Formula; Space group; System; Method; Remark; Result; experiment
cubic CoFe; Fd-3m; -; DFT-PBE; -; "density 8.363 g/cm³; mean distance to the nearest neighbour 2.526 Å; lattice constant a 7.144 Å"; CoFe (phase not stated): density 8.3 g/cm³ (Permendur, nominal 50% Co)
rhombohedral BiGaO3; R-3c; -; DFT-PBEsol; -; "density 9.360 g/cm³; mean distance to the nearest neighbour 2.053 Å; lattice constant a 5.525 Å; lattice constant c 13.15 Å; shortest distance from Bi to another atom 2.339 Å"; -
hexagonal TiMn6Al3As3; P-6m2; -; DFT-PBEsol; -; "density 6.453 g/cm³; mean distance to the nearest neighbour 2.505 Å; lattice constant a 4.966 Å; lattice constant c 8.231 Å; mean distance from the Ti site to its 20 nearest neighbours 3.038 Å"; -
cubic PdFe; Pm-3m; -; DFT-PBEsol; not the ground state; "density 9.922 g/cm³; mean distance to the nearest neighbour 2.603 Å; lattice constant a 3.006 Å; mean distance from the Pd site to its 8 nearest neighbours 2.603 Å"; -
hexagonal Ti12Zn2TlSn; P-6m2; -; DFT-PBEsol; -; "density 6.406 g/cm³; mean distance to the nearest neighbour 2.849 Å; lattice constant a 5.728 Å; lattice constant c 9.380 Å; mean distance from the Zn site to its 12 nearest neighbours 2.863 Å"; -
tetragonal GeGa2S4; I-4m2; -; DFT-PBE; -; "density 4.162 g/cm³; mean distance to the nearest neighbour 2.399 Å; lattice constant a 5.240 Å; lattice constant c 9.890 Å; mean distance from the Ga site to its 6 nearest neighbours 2.539 Å"; -
orthorhombic InAl3P4; Amm2; -; DFT-PBE; -; "density 2.999 g/cm³; mean distance to the nearest neighbour 2.402 Å; lattice constant a 3.970 Å; lattice constant b 7.943 Å; lattice constant c 11.22 Å; mean distance from the P site to its 4 nearest neighbours 2.433 Å"; -
tetragonal MnFe3Pd4; I4/mmm; -; DFT-PBE; -; "density 9.548 g/cm³; mean distance to the nearest neighbour 2.695 Å; lattice constant a 5.491 Å; lattice constant c 7.478 Å; mean distance from the Pd site to its 12 nearest neighbours 2.712 Å"; -
trigonal Hf3Zr3C4; P3m1; -; DFT (r2SCAN); -; "density 9.236 g/cm³; mean distance to the nearest neighbour 2.259 Å; lattice constant a 3.291 Å; lattice constant c 16.43 Å; mean distance from the Zr site to its 3 nearest neighbours 2.247 Å"; -
LiAg5Ge2; Pm; -; DFT-PBEsol; -; "density 8.874 g/cm³; mean distance to the nearest neighbour 2.791 Å; lattice constant a 4.965 Å; lattice constant b 4.581 Å; lattice constant c 5.689 Å; β of the conventional cell 90.06 °"; -
rhombohedral HfNbCSi; R3m; -; DFT-PBE; -; "density 8.680 g/cm³; mean distance to the nearest neighbour 2.355 Å; lattice constant a 3.218 Å; lattice constant c 19.93 Å; mean distance from the Hf site to its 3 nearest neighbours 2.247 Å"; -
hexagonal Sn3P4; P63/m; -; DFT-PBEsol; -; "density 3.959 g/cm³; mean distance to the nearest neighbour 2.515 Å; lattice constant a 10.70 Å; lattice constant c 4.065 Å; mean distance from the P site to its 3 nearest neighbours 2.533 Å"; -
rhombohedral WSSe; R3m; -; PBE+D3(BJ); -; "density 8.799 g/cm³; mean distance to the nearest neighbour 2.452 Å; lattice constant a 3.219 Å; lattice constant c 18.61 Å; mean distance from the W site to its 6 nearest neighbours 2.472 Å"; -
BaSrHfTiO6; P42/mmc; -; DFT-PBEsol; -; "density 6.923 g/cm³; mean distance to the nearest neighbour 2.154 Å; lattice constant a 5.689 Å; lattice constant c 8.111 Å; mean distance from the Ti site to its 6 nearest neighbours 1.978 Å"; -
hexagonal Au2VCS; P-6m2; -; DFT-PBE; -; "density 9.437 g/cm³; mean distance to the nearest neighbour 2.362 Å; lattice constant a 3.311 Å; mean distance from the Au site to its 4 nearest neighbours 2.672 Å"; -
tetragonal SrBeTiPb2; P4/nmm; -1.5% biaxial strain parallel to (001); DFT-PBE; -; "density 7.562 g/cm³; mean distance to the nearest neighbour 2.842 Å"; -
monoclinic MgHgO10; C2/m; -; DFT-PBEsol; -; "density 4.766 g/cm³; mean distance to the nearest neighbour 1.656 Å; lattice constant a 7.309 Å; lattice constant b 5.421 Å; lattice constant c 6.943 Å; β of the conventional cell 102.9 °"; -
rhombohedral CdSi2; R-3m; -; DFT (r2SCAN); -; "density 4.619 g/cm³; mean distance to the nearest neighbour 2.546 Å; lattice constant a 3.749 Å; lattice constant c 29.87 Å; mean distance from the Cd site to its 7 nearest neighbours 2.966 Å"; -
trigonal YScGaN3; P3m1; -; DFT-PBEsol; -; "density 5.860 g/cm³; mean distance to the nearest neighbour 2.239 Å; lattice constant a 3.233 Å; lattice constant c 7.690 Å; mean distance from the Ga site to its 6 nearest neighbours 2.200 Å"; -
gallium(III) antimonide; -; uniaxially strained by +1% along [110]; DFT-PBE; -; "density 5.271 g/cm³; mean distance to the nearest neighbour 2.692 Å; shortest distance from Ga to its first shell of neighbours 2.692 Å; longest distance from Ga to its first shell of neighbours 2.700 Å; mean transverse strain -0.234 %"; unstrained GaSb (zincblende, F-43m): density 5610 kg/m³ (298 K)
tetragonal InGa2Sb2As; I-4m2; -; DFT-PBE; -; "density 5.298 g/cm³; mean distance to the nearest neighbour 2.652 Å; lattice constant a 4.387 Å; lattice constant c 18.66 Å; mean distance from the Sb site to its 4 nearest neighbours 2.749 Å"; -
rock-salt AlSb; Fm-3m; -; DFT-PBE; -; "density 5.177 g/cm³; mean distance to the nearest neighbour 2.879 Å; lattice constant a 5.757 Å; mean distance from the Sb site to its 6 nearest neighbours 2.879 Å"; AlSb (zincblende, F-43m): density 4.29 g/cm³ (300 K)
Sc2O3; R-3c; -; DFT (r2SCAN); -; "density 3.923 g/cm³; mean distance to the nearest neighbour 2.065 Å; lattice constant a 5.333 Å; lattice constant c 14.22 Å; shortest distance from Sc to another atom 2.065 Å"; Sc2O3 (cubic, Ia-3): density 3860 kg/m³
tetragonal Ca2CdZnSe4; P4/mmm; -; DFT-PBE; -; "density 4.883 g/cm³; mean distance to the nearest neighbour 2.897 Å; lattice constant a 5.794 Å; lattice constant c 5.812 Å; mean distance from the Se site to its 6 nearest neighbours 2.900 Å"; -